Calculated properties

| compound | space group | method | remark | energy of mixing from MgSiP2 and CdSiP2 in the I-42d structure [meV/atom] |
|---|---|---|---|---|
| CdMgP₄Si₂ | I4̄ | HSE06 | doubtful: it includes the strain energy of another functional's geometry | -2.515 |